How well do first-principles methods describe BaGeOS2 (P212121)?

Density: calculated: r²SCAN+rVV10 3.95 g/cm³; GGA-PBE 3.63 g/cm³ | measured: 3.925 g/cm³ (orthorhombic, calculated from X-ray cell); 3.848 g/cm³ (orthorhombic, calculated from X-ray cell)